First-principles data

Formula & Case & Method & Remark & log10 of the rate constant of the forward reaction in s⁻¹ at 200 °C & log10 of the rate constant of the forward reaction in s⁻¹ at 300 °C & log10 of the rate constant of the forward reaction in s⁻¹ at 400 °C & Base-10 logarithm of the per-site reverse rate constant in s⁻¹ at 300 °C and unit coverages \\
\hline
O$_{2}$* → 2 O* on O-precovered Ru(0001) (5.9 O/nm²) & slab area 1.02 × 10⁻¹⁴ cm² per cell & harmonic transition-state theory on RPBE//rev-vdW-DF2 & no saddle, as the path falls straight to the products & 13.0 & 13.1 & 13.1 & -9.7 \\